DFT results

Within r²SCAN+rVV10 with HSE06 band edges, CdF<sub>2</sub> (111) (Fm-3m) covered by Cd (0001) (P6<sub>3</sub>/mmc) (remark: this method failed a lab check: a barrier's change between two metals on one substrate) is found to have a barrier height Φ<sub>Bn</sub> of 0.226 eV and a barrier height Φ<sub>Bp</sub> of 5.00 eV.
When Ta2C (P-3m1) is measured, the density is 15.04 g/cm³ (X-ray). When Ta2C (hexagonal) is measured, the cohesive energy is 8.58 eV per atom (atomization energy from thermochemical data at 298 K). Within DFT-r2SCAN, alpha-tantalum hemicarbide is found to have a mass density of 14.99 g/cm^3, a cohesive energy of 8.54 eV per atom and a density of states at the Fermi level of 0.21 per eV per atom.
IrO2 on Si(111) was studied in r²SCAN with HSE06 band edges (remark: this method failed a lab check: a barrier's change between two nitrides or other such compounds on Si or Ge), where its barrier height Φ<sub>Bn</sub> equals 0.565 eV and its barrier height Φ<sub>Bp</sub> equals 0.554 eV.
Within DFT-r2SCAN, the B2 Fe1 Mn1(110) surface [No. 109] is found to have a surface energy per unit area of 2.33 J/m2.
LiNbO<sub>3</sub> (11-20) (R3c) deposited on ZnSnF<sub>6</sub> (11-20) (R-3) was studied in r²SCAN+rVV10 with HSE06 band edges, where its valence band offset ΔE<sub>v</sub> (positive if lower in ZnSnF<sub>6</sub>) equals 1.57 eV and its conduction band offset ΔE<sub>c</sub> (positive if lower in ZnSnF<sub>6</sub>) equals 0.285 eV.
Within r²SCAN+rVV10, SrZnF<sub>4</sub> (001) (I4<sub>1</sub>/a) grown on LaAlO<sub>3</sub> (01-12) (R-3c) is found to have a shortest distance across the interface of 1.82 Å.
P63/mmc Mg(10-10) on Pmc21 AlGaN2(010) [wurtzite (10-10)] was studied in r²SCAN+rVV10 (remark: this method failed a lab check: work of separation), where its W<sub>sep</sub> equals 2.25 J/m2.
CaF<sub>2</sub> (110) (Fm-3m) grown on MgF<sub>2</sub> (110) (P4<sub>2</sub>/mnm), lattice match 2 was studied in r²SCAN+rVV10, where its W<sub>sep</sub> equals 0.797 J/m2, its shortest distance across the interface equals 1.92 Å and its interface dipole equals -2.14 eV.
NaBr (100) (Fm-3m) grown on BaHfN<sub>2</sub> (001) (P4/nmm), lattice match 2 was studied in r²SCAN+rVV10, where its W<sub>sep</sub> equals 0.296 J/m2, its shortest distance across the interface equals 2.49 Å and its interface dipole equals 0.647 eV.
SrTe (100) (Fm-3m) deposited on KNdTe<sub>2</sub> (10-14) (R-3m) was studied in r²SCAN+rVV10 with HSE06 band edges (remark: 4f levels left out), where its valence band offset ΔE<sub>v</sub> (positive if lower in KNdTe<sub>2</sub>) equals -0.151 eV and its conduction band offset ΔE<sub>c</sub> (positive if lower in KNdTe<sub>2</sub>) equals 0.458 eV.
Ba3 Cd2 F4 Sb2 [No. 139] was studied in r²SCAN+rVV10, where its mass density equals 6.04 g/cm^3, its energy above the convex hull of competing phases equals 10 meV atom⁻¹ and its cohesive energy equals 4.31 eV per atom.
Within r²SCAN+rVV10, I4/mmm ZrH2(101) on P42/mnm ZnF2(101) is found to have a shortest distance across the interface of 2.10 Å and an interface dipole of -1.48 eV.